ditantalum nitride in P-31m, no. 162, Ir incorporated on the Ta sublattice (Ir<sub>Ta</sub>) by r²SCAN -> net Bader charge of iridium -1.03 e, Ir magnetic moment 0 μB, V<sub>rel</sub> 1.3 Å³, nearest Ir–N separation 2.20 angstrom, nearest Ir–Ta separation 2.58 angstrom
beta-Si3N4 in P63/m, Al on Si's site, neutral, 1 unpaired electron, 1e20 defects/cm³ by r2SCAN + T-matrix and Boltzmann transport (remark: this method missed its lab check; leaves out scattering by the defect's spin or reorientation; this method makes the pure crystal's conductivity far too high; sensitive to a small gap between the defect's levels) -> avg. phonon-defect scattering rate (ΔIFC only, f = 2 THz) 0.65 ns⁻¹, avg. phonon-defect scattering rate (ΔIFC only, f = 3 THz) 6.7 ns⁻¹, avg. phonon-defect scattering rate (ΔIFC only, f = 4 THz) 10 ns⁻¹, avg. phonon-defect scattering rate (ΔIFC only, f = 6 THz) 66 ns⁻¹, avg. phonon-defect scattering rate (ΔIFC only, f = 8 THz) 120 ns⁻¹, avg. phonon-defect scattering rate (ΔIFC only, f = 12 THz) 100 ns⁻¹
initially bare 4H-SiC(11-20) after adsorption of 29.8 F per nm², lateral cell area of 1.07 nm² by r2SCAN+rVV10 (remark: a rebuilt layer, which a real surface needn't reach) -> mean atoms-in-molecules (AIM) charge by Bader partitioning for added F with Si coordination number 1 -0.86 e, d_F-Si (avg.), added F bound to 1 Si 1.575 angstrom
CoAl in Pm-3m, He trapped at a vacancy of Co, He next to 8 Al and 6 Co by r²SCAN (remark: not checked against measurements; run without spin, though r2SCAN would give the crystal moments) -> interstitial He–vacancy binding energy without zero-point correction (positive = attractive) 3.78 eV, interstitial He–vacancy binding energy including zero-point energy (positive = attractive) 3.78 eV
polar orthorhombic (Pca21) Hf<sub>0.5</sub>Zr<sub>0.5</sub>O<sub>2</sub> with Sc on 9.38% of the cation sites and V on 9.38% of the cation sites, stress-free, one Hf<sub>13</sub>Zr<sub>13</sub>Sc<sub>3</sub>V<sub>3</sub>O<sub>64</sub> SQS, monodomain, 1 = long axis, 3 = polarization direction with fluorite as the nonpolar reference by r²SCAN (remark: not checked against measurements; functionals disagree widely) -> piezoelectric coefficient e<sub>33</sub> -0.80 C/m2
wurtzite AlN in P63mc, Ge on Al's site next to a vacancy of N, charge -3, spin 1/2, about Cs symmetry, nucleus: Al with 3 N at 1.91 to 1.92 Å and 1 Ge at 2.37 Å, 2.37 Å from the atom with the most spin by HSE (remark: the isotropic part lacks core polarization) -> a<sub>iso</sub>(²⁷Al) -22.5 MHz, ²⁷Al dipolar hyperfine coupling b (A<sub>∥</sub> = a<sub>iso</sub> + 2b) 1.33 MHz
reaction Hf(cyclo[CCHCHCHCH])CpCl* → HfCpCl* + cyclo[CCHCHCHCH]* on Hf/N-terminated HfN(100) by optB88-vdW//rev-vdW-DF2 (remark: the same calculation in rev-vdW-DF2 missed its lab check) -> intrinsic activation energy of the surface step, from the adsorbed reactant 1.25 eV
α-cristobalite SiO<sub>2</sub>(101) with a single-silanol density of 4.9 nm⁻², reaction O-SiCl3* + H2O2 → O-SiCl2(OOH)* + HCl (co-reactant's ligand exchange; following O-H* + SiCl4 → O-SiCl3* + HCl; the grafted Si is bonded to one O of the surface), periodic cell with a 1.63 nm² cross section by transition-state theory on HSE06-D3(BJ)//r2SCAN+rVV10 (remark: r2SCAN+rVV10 missed its lab check on barriers) -> decadic logarithm of the rate of passage over the barrier (s⁻¹ per empty site) starting from gas at 1 Torr and 100 °C -4.1, decadic logarithm of the rate of passage over the barrier (s⁻¹ per empty site) starting from gas at 1 Torr and 200 °C -3.3, decadic logarithm of the rate of passage over the barrier (s⁻¹ per empty site) starting from gas at 1 Torr and 300 °C -2.8, decadic logarithm of the rate of passage over the barrier (s⁻¹ per empty site) starting from gas at 1 Torr and 400 °C -2.4, log10 of the first-order rate constant in s⁻¹ for barrier crossing from the adsorbed state at 100 °C -0.6, log10 of the first-order rate constant in s⁻¹ for barrier crossing from the adsorbed state at 200 °C 1.7